{"formula": "ordered GeSe0.5Te0.5", "case": "2D form, +2% uniaxial strain in its plane, at right angles to a shortest lattice vector", "xc": "rev-vdW-DF2", "harmonic mean of the directional hole effective masses [m_e]": 0.145, "energy difference ΔE with respect to the unstrained lattice [meV atom⁻¹]": 1.178, "2D uniaxial stress σ (positive in tension) [N/m]": 0.830}
{"formula": "AlB7N8", "sg": "Cmm2", "case": "-1.5% uniaxial strain along [100]", "xc": "PBE+D3(BJ)", "harmonic mean of the directional hole effective masses [m_e]": 1.262, "energy difference ΔE with respect to the unstrained lattice [meV atom⁻¹]": 4.760, "uniaxial stress (tension positive) [GPa]": -10.69}